Task: estimate the DFT-r2SCAN result for the (100) surface plane of orthorhombic Ca2Pd2Ag (No. 71) (6.7 Å thick layer).
Answer: calculated band gap 0.0 eV

Q: What does DFT-PBEsol give for a (110) film of GaN (ca. 8 Å thick, outermost gallium exchanged for aluminum)?
A: The absorptance of the freestanding film at 589 nm is 4.127 % and the absorptance of the freestanding film at 193 nm is 19.03 %.

Q: What does HSE12s give for the (11-20) surface plane of trigonal Rb2MgFeH6 (No. 164) (11.9 Å thick layer)?
A: The calculated band gap is 2.9 eV.

Q: What does DFT (LDA) give for the (101) surface of Cs2SeF4Cl2 (I4/m) (5.8 Å film)?
A: The calculated band gap is 3.2 eV.

Q: What does DFT-PBEsol give for the (110) surface plane of monoclinic Cr2Ta2C3 (No. 12) (8.6 Å thick layer)?
A: The γ_surf is 3.5 J/m².

Q: What does DFT-PBEsol give for the (11-20) surface plane of hexagonal TiVInC (No. 186) (7.6 Å thick layer)?
A: The work function φ is 3.7 eV.

Task: estimate the AM05 result for the neutral H_i defect in tetragonal RbLiTe (No. 129) (48-atom host supercell).
Answer: total magnetic moment per cell 1 μ_B

Task: estimate the DFT-r2SCAN result for the (001) surface plane of tetragonal CrIr4 (No. 87) (9.4 Å thick layer).
Answer: net magnetization 0.4 μB/atom

Task: estimate the BEEF-vdW result for the (100) surface plane of monoclinic Y2Ni2Cu3 (No. 12) (13.2 Å thick layer) (remark: doubtful: it includes the strain energy of another functional's geometry).
Answer: γ_surf 1.1 J/m²

Task: estimate the DFT-HSE06 result for As substituting for Te (site 6 of 6) in Cd3HgZn2Te6 (P3m1) (4.17% As) (remark: doubtful).
Answer: total magnetic moment per cell 0.000 μ_B and highest spin magnetic moment among all atomic sites 0.000 μ_B

Q: What does DFT-PBEsol give for HgZnSTe (P-4m2)?
A: The shear modulus (VRH average) is 12.51 GPa, the aggregate Young's modulus Y (VRH) is 34.88 GPa, the second-order elastic constant C11 is 85.13 GPa, the second-order elastic constant C12 is 32.31 GPa and the second-order elastic constant C13 is 46.70 GPa.

Task: estimate the r2SCAN+D3(BJ) result for a sheet of rhombohedral NbS2 (No. 160) (1 monolayer).
Answer: work function φ 5.4 eV

Task: estimate the DFT-PBEsol result for the Au_Rh defect in tetragonal RhPt3 (No. 139) (on 1 of 8 sublattice sites).
Answer: DOS within ~0.4 eV of E_F 1.556 states/eV per atom

Task: estimate the DFT-HSE06 result for the (100) surface plane of tetragonal Cs2AgAuCl2Br4 (No. 139) (3.8 Å thick layer).
Answer: E_vac − E_VBM 6.9 eV

Task: estimate the DFT-r2SCAN result for tetragonal Pt4InP (No. 123).
Answer: a 3.889 angstrom and lattice constant c 6.932 angstrom

Task: estimate the PET-OMat-S (machine-learned potential) result for orthorhombic Ti5VSn2O2 (No. 38) (remark: doubtful: it relaxed to a cell whose proportions differ from the given one's by over 8%).
Answer: bulk modulus B 123 GPa